First-principles data

Q: What does scalar-relativistic ωB97M-V give for an isolated pair of neutral N and Na atoms (lowest electronic state found, spin-unrestricted) (remark: unlike r2SCAN's)?
A: The twice the total spin projection (2S_z) at 1.4 Å is 0.00.

Task: estimate the scalar-relativistic r2SCAN result for an isolated pair of neutral H and Ir atoms (lowest electronic state found, spin-unrestricted).
Answer: twice the total spin projection (2S_z) at 1 Å 2, twice the total spin projection (2S_z) at 1.1 Å 2, twice the total spin projection (2S_z) at 1.2 Å 2 and twice the total spin projection (2S_z) at 1.3 Å 2

Q: What does scalar-relativistic PBE0 give for an isolated pair of neutral Li and V atoms (lowest electronic state found, spin-unrestricted) (remark: unlike r2SCAN's)?
A: The twice the total spin projection (2S_z) at 0.25 Å is 0.00, the twice the total spin projection (2S_z) at 0.3 Å is 0.00, the twice the total spin projection (2S_z) at 1.1 Å is 0.00, the twice the total spin projection (2S_z) at 1.3 Å is 4, the twice the total spin projection (2S_z) at 1.5 Å is 4 and the twice the total spin projection (2S_z) at 1.6 Å is 4.

Task: estimate the scalar-relativistic MP2 result for the K + As system (two neutral atoms in free space) (lowest electronic state found, spin-unrestricted) (remark: unlike r2SCAN's).
Answer: twice the total spin projection (2S_z) at 0.8 Å 0.00

Task: estimate the scalar-relativistic PBE0 result for an isolated pair of neutral Al and Cl atoms (lowest electronic state found, spin-unrestricted) (remark: unlike r2SCAN's).
Answer: twice the total spin projection (2S_z) at 0.6 Å 0.00

Q: What does scalar-relativistic PBE0 give for an isolated pair of neutral Mo and Os atoms (lowest electronic state found, spin-unrestricted) (remark: unlike r2SCAN's)?
A: The twice the total spin projection (2S_z) at 0.6 Å is 2 and the twice the total spin projection (2S_z) at 1.2 Å is 2.

Task: estimate the scalar-relativistic r2SCAN result for the Ni + Hf system (two neutral atoms in free space) (lowest electronic state found, spin-unrestricted).
Answer: twice the total spin projection (2S_z) at 1.6 Å 2 and twice the total spin projection (2S_z) at 1.8 Å 2

Task: estimate the scalar-relativistic r2SCAN result for the Si + Te system (two neutral atoms in free space) (lowest electronic state found, spin-unrestricted).
Answer: twice the total spin projection (2S_z) at 0.7 Å 0.00, twice the total spin projection (2S_z) at 0.8 Å 0.00, twice the total spin projection (2S_z) at 0.9 Å 0.00, twice the total spin projection (2S_z) at 1 Å 0.00, twice the total spin projection (2S_z) at 1.1 Å 0.00 and twice the total spin projection (2S_z) at 1.2 Å 0.00

Task: estimate the scalar-relativistic CCSD(T) result for the Li + Rh system (two neutral atoms in free space) (lowest electronic state found, spin-unrestricted) (remark: unlike r2SCAN's).
Answer: twice the total spin projection (2S_z) at 1.5 Å 0.00

Q: What does scalar-relativistic r2SCAN give for the Na + Re system (two neutral atoms in free space) (lowest electronic state found, spin-unrestricted)?
A: The twice the total spin projection (2S_z) at 0.25 Å is 0.00, the twice the total spin projection (2S_z) at 0.3 Å is 2, the twice the total spin projection (2S_z) at 0.35 Å is 2, the twice the total spin projection (2S_z) at 0.4 Å is 2, the twice the total spin projection (2S_z) at 0.45 Å is 2 and the twice the total spin projection (2S_z) at 0.5 Å is 2.

Task: estimate the scalar-relativistic r2SCAN result for an isolated pair of neutral Rb and Hg atoms (lowest electronic state found, spin-unrestricted).
Answer: twice the total spin projection (2S_z) at 0.8 Å 1, twice the total spin projection (2S_z) at 0.9 Å 1, twice the total spin projection (2S_z) at 1 Å 1, twice the total spin projection (2S_z) at 1.1 Å 1, twice the total spin projection (2S_z) at 1.2 Å 1 and twice the total spin projection (2S_z) at 1.3 Å 1

Task: estimate the scalar-relativistic CCSD(T) result for the P + Mo system (two neutral atoms in free space) (lowest electronic state found, spin-unrestricted) (remark: unlike r2SCAN's).
Answer: twice the total spin projection (2S_z) at 0.2 Å 1